Calculated properties

crystal & symmetry & system & functional & remark & surface energy [J/m²] \\
\hline
CoNi & Pnma & (001) surface, 9.9 Å film & HSE06 & doubtful: it includes the strain energy of another functional's geometry & 1.7 \\
monoclinic Fr2 I5 Na3(010) surface & C2/m & 9.9 Å film & PBEsol & - & 0.2 \\
orthorhombic Cu1 Ge1 Zr1(001) surface & Pnma & 14.6 Å film & r²SCAN+SOC & doubtful: it includes the strain energy of another functional's geometry & 2.1 \\
CsCrSe2 & R-3m & (11-20) surface, 9.6 Å film & HISS & doubtful: it includes the strain energy of another functional's geometry & 0.4 \\
cubic Ru1 V3(110) surface & Fm$\bar{3}$m & 6.3 Å film & r²SCAN+SOC & - & 3.1 \\
orthorhombic Au3 Bi2 Mg8(010) surface & Cmmm & 21.9 Å film & HSE12s & doubtful: it includes the strain energy of another functional's geometry & 0.6 \\
trigonal I1 Mg1 O6 Tl1(11$\bar{2}$0) surface & P312 & 5.2 Å film & optPBE-vdW & doubtful: it includes the strain energy of another functional's geometry & 1.0 \\
tetragonal Co5 Fe1 Ni2(100) surface & I4/mmm & 8.7 Å film & WC & doubtful: it includes the strain energy of another functional's geometry & 3.2 \\
rhombohedral Ag1 Ru2 Y4(0001) surface & R$\bar{3}$m & 7.7 Å film & PET-OMat-S (machine-learned potential) & - & 0.8 \\
tetragonal In1 Pt2 Y2(100) surface & P4/mbm & 3.8 Å film & WC & doubtful: it includes the strain energy of another functional's geometry & 1.6 \\
CoPdNi4 & P3m1 & (11-20) surface, 7.6 Å film & AM05 & doubtful: it includes the strain energy of another functional's geometry & 2.7 \\
rhombohedral Ca1 O4 Pu1(11$\bar{2}$0) surface & R$\bar{3}$m & 3.8 Å film & PBEsol+U & doubtful: it includes the strain energy of another functional's geometry & 0.7 \\